Crystal  Symmetry  System  Theory  Remark  Result
the reaction HCOOH* + F* → HCOO* + HF* on Rh(111) precovered with 9.9 F per nm²  -  1.01 nm² cell  harmonic transition-state theory on optB88-vdW//rev-vdW-DF2  the same calculation in rev-vdW-DF2 missed its lab check on clean surfaces' barriers; an adsorbed state may be short-lived; only an estimate, as no saddle converged  log10 of the reverse rate coefficient in s⁻¹ per surface site at 300 °C, for unit coverages of the reacting species 2.1
substitutional N on the Si site near the Si(001) surface covered with Si2N2O  -  3.9 Å deep in Si, measured from interface 1  HISS  one site in one model; the same calculation in HSE06 missed its lab check  thermodynamic charge-state transition energy (0/-1) from the top of the silicon valence band 1.10 eV
bare InP(110)  -  C atom (bonded to O and 2 C) of intact adsorbed hexafluoroacetylacetone (enol), coverage 0.68 per nm²  r2SCAN+rVV10  -  d_C-O 1.31 Å; minimum bond distance r_min(C–C) 1.35 Å; length of the longest carbon–carbon bond 1.52 Å; height above the topmost non-hydrogen atom of the adsorbate-free surface 1.8 Å
AlN(0001), with three F for every four top Al atoms  -  surface Al atom (bonded to 3 N, and to C of the adsorbate; 1.6 Å below the adsorbate-free surface's top heavy atom) beside reacted InMe3 (split into C2H6In (on Al and F) and CH3 (on Al)), coverage 1.00 per nm²  r2SCAN on r2SCAN+rVV10 geometries  the slab has an unscreened polarization field; other products may be lower  net Bader charge of the aluminum atom in the ground state 2.35 e; Bader charge of Al with the core hole (hole charge included) 2.54 e
reaction of MoOCl3 with Si2Cl6 to form MoO(SiCl3)Cl2 and SiCl4 in the gas phase  -  -  PW6B95-D3(BJ)//ωB97X-D3(BJ)  not checked against measurements  activation enthalpy at 298 K relative to the separated reactants on the doublet surface 143.6 kJ/mol
amorphous Ga-Zn oxide (Ga:Zn = 1:2)  -  Ga atom (bonded to 4 O; 3.22 Å from the defect) at interstitial H (charge +1; as a hydroxyl; nearest metals Zn at 2.3 Å, Zn at 2.4 Å, Ga at 2.6 Å, Zn at 2.7 Å and Zn at 3.1 Å)  LAK on r2SCAN geometries  such values missed their lab check; a learned potential made the glass; includes a lasting rearrangement of the glass; the sign means little, as η is near 1  ⁷¹Ga NMR quadrupolar coupling parameter C_Q -25.4 MHz
reaction Pt(acac)2(g) + 2 BH3(g) → Pt(s) + 2 BH2OC(CH3)(CHC(CH3)(O))(g) + H2(g)  -  acac: acetylacetonate  rev-vdW-DF2  this method missed its lab check, putting depositions too far uphill  electronic energy of reaction -5.14 eV; Gibbs free energy of reaction at 200 °C and 1 bar partial pressure of each gas -4.99 eV; Gibbs free energy of reaction at 300 °C and 1 bar partial pressure of each gas -4.97 eV; Gibbs free energy of reaction at 400 °C and 1 bar partial pressure of each gas -4.95 eV
boron nitride  P6_3mc  WZ, [0001] tension, other σij = 0  r²SCAN  -  B-N bond length (most elongated bond of this type) under a tensile strain of 0% 1.577 Å; B-N bond length (most elongated bond of this type) under a tensile strain of 1% 1.594 Å; B-N bond length (most elongated bond of this type) under a tensile strain of 2.5% 1.621 Å; B-N bond length (most elongated bond of this type) under a tensile strain of 5% 1.673 Å; B-N bond length (most elongated bond of this type) under a tensile strain of 7.5% 1.736 Å; B-N bond length (most elongated bond of this type) under a tensile strain of 8.8% 1.779 Å
single H adatom on bare W-terminated WC(0001)  -  -  r2SCAN+rVV10  this method missed its lab check on barriers  hopping barrier along the easiest diffusion direction 0.375 eV
a-InGaZnO4 surface at a coverage of 6.9 OH/nm²  -  band of the Mo-O stretch of O bonded to Ga and Mo (mixed with the Ga-O stretch of O bonded to Ga and Mo; bend of OH bonded to two Zn; one mode per cell) at the reacting site before the step O-H* + O-MoO2Cl* → (O)2MoO2* + HCl (earlier: MoO2Cl2 binds at O-H and loses Cl as HCl), 1.2 nm² supercell  GGA-PBEsol  such values missed their lab check in r2SCAN+rVV10; one small patch, and a learned potential made the glass  wave number (harmonic) 824 1/cm
N on O's site near the interface of amorphous Al2O3 on amorphous InGaZnO4  -  2.7 Å into the amorphous InGaZnO4 from interface 2  r²SCAN  one site in one model; one charge is only metastable; the glass itself may hold the carrier; the defect moves or rebonds away from this site; a nearby site is lower; a lower state of another sort isn't counted; includes a wider rearrangement of the stack; an unsure charge correction; the same calculation in HSE06 missed its lab check  (+4/+3) charge transition level above the a-InGaZnO4 VBM 1.76 eV
tantalum heminitride  P-31m  vacancy-mediated migration of Zr, on the Ta sublattice, in a pair with one Ta vacancy  RPBE on r2SCAN geometries  not checked against measurements  Eb(solute–vacancy), with Eb > 0 for attraction 0.04 eV
a-SiO2 surface at a coverage of 4.1 OH/nm²  -  band of the O-H stretch of weakly hydrogen-bonded OH bonded to Hf and Si (one mode per cell) at the reacting site after the step O-H* + O-Hf(OMe)3* → (O)2Hf(OMe)2* + MeOH (earlier: Hf(OMe)4 monomer binds at O-H and loses OMe as MeOH), 1.5 nm² supercell  rev-vdW-DF2  one small patch, and a learned potential made the glass; the product may have lower forms  mean bond length ⟨r⟩ of the stretching bonds 0.978 Å
titanium monosilicide  Pnma  In dopant on a Si site (In_{Si})  optB86b-vdW on r2SCAN geometries  not checked against measurements  heat of solution of indium (references: bulk In and bulk Si) 2.28 eV
Si–N bond cleavage by F⁻ in the silicon nitride cluster model SiF3-NHSiH3 in aqueous solution  -  6 additional explicit water molecules, 1 M etchant, associative mechanism  ωB97M-V/SMD//B3LYP-D4  this method missed its lab check  electronic energy ΔE of the prereaction complex referenced to the free reactants -40.3 kJ/mol; electronic energy change from the separated reactants to the first transition state (forming the Si-F bond) -30.7 kJ/mol; electronic energy of INT1 (adduct) relative to the isolated reactants -100.8 kJ/mol; ΔEel(TS2, Si–O formation) vs. separated reactants -71.1 kJ/mol; INT2 (adduct) electronic energy relative to infinitely separated reactants -80.5 kJ/mol; electronic energy of the third transition state (hydrogen transfer) with respect to the separated reactants -61.9 kJ/mol
zirconium  P6_3/mmc  Pd_{i} migration  r²SCAN  -  m_Pd at the TS 0 Bohr magnetons; saddle-point relaxation volume 19.4 Å3; shortest Pd-Zr interatomic distance at the saddle point 2.50 Å
hydroxylated α-Al2O3(0001) (15.3 bridging OH/nm²)  -  C atom (in C2H5Al; bonded to 2 H, C and Al) of the adsorbed product of the step O-H* + O-AlEt2* → (O)2AlEt* + C2H6 (earlier: AlEt3 monomer binds at O-H and loses Et as C2H6), adsorbed at an areal density of 0.73/nm²  PBEsol ΔSCF on r2SCAN+rVV10 geometries  not checked against measurements; the product may have lower forms  carbon 1s core-electron binding energy shift (ΔCEBE) from C bonded to 2 H, C and Al in an isolated Al(C₂H₅)₃ molecule -1.55 eV
amorphous In-Ga-Zn oxide (In:Ga:Zn = 2:1:3)  -  O atom (bonded to 4 Zn; 3.69 Å from the defect) at interstitial H (charge -1; as a hydroxyl; nearest metals Zn at 2.5 Å, Zn at 2.6 Å, Zn at 2.6 Å, Ga at 2.7 Å and In at 2.7 Å)  HSE06 on r2SCAN geometries  such values missed their lab check; a learned potential made the glass; it may ionize in a larger cell; metals trap two of the electrons, and in HSE06 such forms are almost never as stable as charge +1  C_Q(¹⁷O) -2.33 MHz
amorphous InZnO_x (In/Zn = 2/1)  -  O atom (bonded to 3 In; to 4 In without the defect; 2.69 Å from the defect) at an O vacancy holding one H (charge -1; as H on metal; the missing O was bonded to 3 In; nearest metals In at 1.8 Å, In at 2.0 Å, In at 3.0 Å, In at 3.5 Å and Zn at 3.5 Å)  r²SCAN  such values missed their lab check; a learned potential made the glass; it may ionize in a larger cell; metals trap two of the electrons, and in HSE06 such forms are almost never as stable as charge +1; includes a lasting rearrangement of the glass; the sign means little, as η is near 1  C_Q(¹⁷O) -5.55 MHz; asymmetry parameter η of the electric field gradient tensor 0.95
adsorbate-free Ta(110)  -  surface Ta atom (bonded to 10 Ta, and to F and Cl of the adsorbate; level with the adsorbate-free surface's top heavy atom; one of 2 alike) beside reacted ClF3 (split into Cl (on Ta) and 3 × F (on Ta)), adsorbed at an areal density of 0.81/nm²  RPBE ΔSCF on r2SCAN+rVV10 geometries  its lab check passed, but had no case like this; other products may be lower  Ta 4f7/2 BE (vs. EF, one-point calibration to experiment) 22.24 eV; Ta 4f7/2 CLS relative to the substrate component 0.67 eV
Mo  Im-3m  Mn-C pair (Mn on Mo's site and interstitial C), 108-site supercell, 2.13 Å apart, sharing 4 host neighbours, C beside 5 Mo  r²SCAN  -  d_min(C-Mo) 1.94 Å
gas-phase reaction CH2CCHCHCHCCH → CH2CCHCCCCH + H2  -  -  CCSD(T)//PBE0-D3(BJ)  not checked against measurements  ΔHr(T = 298 K) 177.5 kJ/mol
amorphous In-Zn oxide (In:Zn = 5:1)  -  In atom (with a share of the trapped electrons; neighbours O at 2.06, 2.08, 2.19 and 2.52 Å; nearest metal In at 2.77 Å; 2.0 Å from the defect) at an O vacancy holding one H (charge -1; as H on metal; the missing O was bonded to 4 In; nearest metals In at 1.9 Å, In at 2.0 Å, In at 2.3 Å, In at 2.9 Å and Zn at 3.7 Å)  HSE06 on r2SCAN geometries  such values missed their lab check, which had only other elements; a learned potential made the glass; it may ionize in a larger cell; metals trap two of the electrons, and in HSE06 such forms are almost never as stable as charge +1  ¹¹⁵In nuclear quadrupole coupling constant (C_Q) -241 MHz; asymmetry parameter η of the electric field gradient tensor 0.86
a-HfO2  -  reaction Hf-O + H2S → Hf-SH + H-O of one molecule with one Hf-O bond, single 2.12 Å bond picked for low TS energy, attacked Hf 7-fold coordinated by O, leaving O 3-fold coordinated by Hf with its other bonds at 103° and 141° to this one  r2SCAN on r2SCAN+rVV10 geometries  not checked against measurements; a learned potential made the glass; other bonds change too; the search is unsure in glasses with a metal  reactant complex energy with respect to the isolated molecule and the empty glass 0.82 eV